First-principles data

[DFT-r2SCAN] calcium vanadium oxide CaV2O6 (Pmn2_1): quadrupole coupling size (V) = 7.21 MHz, highest NQR line (V) = 1.54 MHz
[DFT-r2SCAN] intermetallic CaIrCu (Imma): quadrupole coupling size (Cu) = 35.3 MHz, highest NQR line (Cu) = 17.7 MHz
[DFT-r2SCAN] zirconium zinc nitride Zr2ZnN (P6_3/mmc): quadrupole coupling size (Zn) = 34.6 MHz, highest NQR line (Zn) = 10.4 MHz, field gradient Vzz (N) = -0.36 ×10²¹ V/m², field gradient's asymmetry (N) = 0.00, quadrupole coupling size (N) = 0.180 MHz, highest NQR line (N) = 0.135 MHz
[DFT-r2SCAN] strontium magnesium vanadium oxide SrMg2V2O8 (I4_1cd): quadrupole coupling size (Mg) = 2.90 MHz, highest NQR line (Mg) = 0.777 MHz, field gradient Vzz (V) = -1.94 ×10²¹ V/m², field gradient's asymmetry (V) = 0.46, quadrupole coupling size (V) = 2.44 MHz, highest NQR line (V) = 0.512 MHz